Simulation summary

Lu2TiCo3 (P2/m, No. 10) by r²SCAN (remark: doubtful) => V/N 16.1 Å^3/atom
KRbI2BrCl (P1, No. 1) by PET-MAD-S 1.6 (machine-learned potential) => V/N 41.4 Å^3/atom